DFT results

BaPd2Si (space group Pmmn, orthorhombic); MACE-MPA-0 (machine-learned potential); shear modulus (Hill average): 18.12 GPa; Young's modulus (Hill average): 49.12 GPa; Poisson's ratio (Hill average): 0.355; longitudinal speed of sound in a polycrystal: 3.479 km/s; transverse speed of sound in a polycrystal: 1.647 km/s; elastic Debye temperature: 192.6 K